First-principles data

vdW-DF3-opt2 run on Sc6Sn2N in Fm-3m (remark: doubtful: it includes the strain energy of another functional's geometry) finished: energy of formation = -0.9 eV per atom